Simulation summary

crystal & case & functional & remark & energy relative to the polar form [meV per 4-atom cell] \\
\hline
SnSiSeTe monolayer of the SnS structure type whose top side carries Si and Se and whose bottom side carries Sn and Te & in a form that is relaxed from a start with the two planes slid opposite ways, and the metals close together between the chalcogens, on the polar form's lattice & r²SCAN & not checked against measurements; the gap closes away from the polar form, so it's sensitive to the k-mesh & -303.75 \\
SnGeSSe monolayer of the SnS structure type whose top side carries Ge and S and whose bottom side carries Sn and Se & diagonal polar distortion, relaxed lattice parameters & r²SCAN+rVV10 & not checked against measurements & 92.48 \\
ML PbS (structure type: SnS) & paraelectric reference structure, lattice constants of the ferroelectric phase & r²SCAN & not checked against measurements; it has no polar well & 0.00 \\
SnGeSeTe monolayer of the SnS structure type whose top side carries Ge and Te and whose bottom side carries Sn and Se & nonpolar reference, fully relaxed & LDA & not checked against measurements & 1.68 \\
ML SiTe (structure type: SnS) & paraelectric reference structure, lattice constants of the ferroelectric phase & LDA & not checked against measurements; the gap closes away from the polar form, so it's sensitive to the k-mesh; the gap closes, so it's sensitive to the k-mesh & 31.51 \\
Janus monolayer of SnS-type Sn$_2$SSe with the SnS half above and the SnSe half below & diagonal polar distortion, relaxed lattice parameters & r²SCAN+rVV10 & not checked against measurements & 29.51 \\